PBEsol gives ScIrGa (P-6m2) a mean ρ_0 × λ over crystal directions of 11.68 10⁻¹⁶ Ω m², a ρ_0λ within the basal plane of 9.171 10⁻¹⁶ Ω m², a ρλ along the c-axis of 25.77 10⁻¹⁶ Ω m², a polycrystalline Poisson's ratio ν (Hill average) of 0.365, a longitudinal wave velocity of the polycrystalline aggregate of 4.548 km s⁻¹ and a shear sound speed (polycrystalline) of 2.099 km s⁻¹.
PBEsol gives InAg2Ta (P4mm) a mean ρ_0 × λ over crystal directions of 14.53 10⁻¹⁶ Ω m², a ρ_0λ within the basal plane of 12.76 10⁻¹⁶ Ω m², a ρλ along the c-axis of 20.09 10⁻¹⁶ Ω m², a polycrystalline Poisson's ratio ν (Hill average) of 0.341, a longitudinal wave velocity of the polycrystalline aggregate of 4.051 km s⁻¹ and a shear sound speed (polycrystalline) of 1.989 km s⁻¹.
r2SCAN predicts that Ti3HfCu2 (P4/mmm) (on the lattice of Sc3HfCu2) has a mean ρ_0 × λ over crystal directions of 15.63 10⁻¹⁶ Ω m², a ρ_0λ within the basal plane of 13.13 10⁻¹⁶ Ω m² and a ρλ along the c-axis of 25.25 10⁻¹⁶ Ω m².
PBEsol gives MoVZr (P3m1) a mean ρ_0 × λ over crystal directions of 7.752 10⁻¹⁶ Ω m², a ρ_0λ within the basal plane of 8.795 10⁻¹⁶ Ω m², a ρλ along the c-axis of 6.266 10⁻¹⁶ Ω m², a polycrystalline Poisson's ratio ν (Hill average) of 0.401, a longitudinal wave velocity of the polycrystalline aggregate of 5.149 km s⁻¹ and a shear sound speed (polycrystalline) of 2.097 km s⁻¹.
PBEsol gives AlCa2Ba (P4/mmm) a mean ρ_0 × λ over crystal directions of 15.29 10⁻¹⁶ Ω m², a ρ_0λ within the basal plane of 14.48 10⁻¹⁶ Ω m², a ρλ along the c-axis of 17.21 10⁻¹⁶ Ω m², a polycrystalline Poisson's ratio ν (Hill average) of 0.208, a longitudinal wave velocity of the polycrystalline aggregate of 3.681 km s⁻¹ and a shear sound speed (polycrystalline) of 2.236 km s⁻¹.
PBEsol predicts that Zn2AgMg (I4/mmm) has a mean ρ_0 × λ over crystal directions of 10.99 10⁻¹⁶ Ω m², a ρ_0λ within the basal plane of 9.900 10⁻¹⁶ Ω m², a ρλ along the c-axis of 14.11 10⁻¹⁶ Ω m², a polycrystalline Poisson's ratio ν (Hill average) of 0.343, a longitudinal wave velocity of the polycrystalline aggregate of 4.128 km s⁻¹ and a shear sound speed (polycrystalline) of 2.016 km s⁻¹.
PBEsol predicts that GaCdPt2 (P4/mmm) has a mean ρ_0 × λ over crystal directions of 12.75 10⁻¹⁶ Ω m², a ρ_0λ within the basal plane of 14.62 10⁻¹⁶ Ω m², a ρλ along the c-axis of 10.15 10⁻¹⁶ Ω m², a polycrystalline Poisson's ratio ν (Hill average) of 0.382, a longitudinal wave velocity of the polycrystalline aggregate of 3.964 km s⁻¹ and a shear sound speed (polycrystalline) of 1.733 km s⁻¹.
PBEsol predicts that TaPt2 (I4/mmm) has a mean ρ_0 × λ over crystal directions of 13.93 10⁻¹⁶ Ω m², a ρ_0λ within the basal plane of 13.70 10⁻¹⁶ Ω m², a ρλ along the c-axis of 14.40 10⁻¹⁶ Ω m² and a polycrystalline Poisson's ratio ν (Hill average) of 0.378.